Computed values

[r2SCAN + T-matrix and Boltzmann transport] tetragonal rutile SnO₂, Mo-on-Sn substitution (MoSn), q = +2, defect density 1×10²⁰ cm⁻³, without phonon-carrier scattering, orientational average (remark: this method missed its lab check on dopants that give free carriers; the defect's scattering is probably a little low; the change in the bonds probably reaches beyond the atoms calculated): lattice thermal conductivity at 200 K = 49.9 W/(m K), lattice thermal conductivity at 400 K = 25.8 W/(m K), lattice thermal conductivity at 600 K = 17.5 W/(m K)
[HISS] monoclinic ZrO₂, S-on-O substitution (SO), O site, CN = 3 (Zr), d_avg = 2.09 Å, M = 0 μB (q = +4), 1 μB (q = +3) (remark: it has rearranged away from the named sites; one charge is never the lowest (negative U); a lower electronic state was found; such values missed their lab check): vertical emission energy if radiative (electron capture at charge +4) = 1.36 eV
[transition-state theory on ωB97M-V//r2SCAN+rVV10] OH-terminated amorphous HfO₂ (6.7 OH nm⁻²), reaction O-H* + Ru(EtCp)2 → O-Ru(EtCp)* + EtCpH (Ru(EtCp)2 = bis(ethylcyclopentadienyl)ruthenium) at a full inhibitor layer of trimethoxy(propyl)silane (bound by Si(nPr)(OMe)3 + H* → SiC5H13O2* + CH4O; 2.5 per nm²), surface cell area 1.19 nm², p = 10 Pa (remark: not checked against measurements; from a constrained structure, not a true saddle; one patch of a glass that a learned potential made; with estimated vibrations): Arrhenius activation energy of the reaction from the adsorbed state (250 °C) = 4.73 eV, log10 of the rate constant of the reaction from the adsorbed state in s⁻¹ (250 °C) = -33.1, log10 of the reaction probability per collision (250 °C) = -43.9
[RPBE-D3//r2SCAN+rVV10] PhEt adsorbed on hydroxylated α-Al2O3(0001), with 15.3 bridging OH per nm², coverage 0.73 per nm², intact (remark: not checked against measurements): adsorption energy (negative if bound) = -0.73 eV